First-principles data

K4SrCd3Bi4 [#121] | HSE06 (remark: doubtful: it includes the strain energy of another functional's geometry) | ΔH_mix relative to KSrBi (P4/nmm) and KCdBi (P4/nmm): -12.19 meV atom⁻¹